Simulation summary

Ni2As [#225] was studied in AM05, where its density of electronic states g(E) within roughly 0.2 eV on either side of the Fermi level equals 0.866 states/eV per atom, its Fermi-surface average of v_F equals 4.348 10⁵ m/s, its polycrystalline shear modulus in the Voigt-Reuss-Hill approximation equals 24.35 GPa, its VRH Young's modulus equals 69.77 GPa, its elastic stiffness constant C11 equals 179.2 GPa and its elastic stiffness constant C12 equals 169.9 GPa.

Within HSE06+D3, hafnium tungstate (HfW2O8) [#164] is found to have a lowest ω_opt(Γ) (< 0 if imaginary) of 47.75 1/cm.

Within HSE06+BSE, GeSe2O6 [#14] (-0.5% biaxial strain in the (100) plane) is found to have a binding energy E_bind of the lowest momentum-direct exciton of 0.816 eV, an E_X (lowest bright state) of 5.099 eV and a refractive index at 589 nm including excitonic effects of 1.968.

BeAg2GeS4 [#82] was studied in PET-MAD-S 1.6 (machine-learned potential), where its polycrystalline shear modulus in the Voigt-Reuss-Hill approximation equals 22.15 GPa, its VRH Young's modulus equals 59.57 GPa, its elastic stiffness constant C11 equals 90.25 GPa, its elastic stiffness constant C12 equals 55.25 GPa, its elastic stiffness constant C13 equals 53.22 GPa and its elastic stiffness constant C33 equals 75.22 GPa.

Within GGA-PBEsol, K2CoO2F [#164] is found to have a lowest ω_opt(Γ) (< 0 if imaginary) of 112.2 1/cm.

Within r²SCAN, Pb3Ge2Se2Te3 [#44] (on the lattice of Pb3Sn2Se2Te3) is found to have a calculated minimum direct energy gap of 0.703 eV.

Within GGA-PBEsol, La3In2Ga [#164] is found to have a density of electronic states g(E) within roughly 0.2 eV on either side of the Fermi level of 0.603 states/eV per atom, a polycrystalline shear modulus in the Voigt-Reuss-Hill approximation of 23.07 GPa, a VRH Young's modulus of 60.77 GPa, an elastic stiffness constant C11 of 97.97 GPa, an elastic stiffness constant C12 of 40.06 GPa and an elastic stiffness constant C13 of 27.71 GPa.

Within GGA-PBEsol, Al5Y [#123] (remark: without LO-TO splitting) is found to have an ω_max(Γ) of 331 1/cm.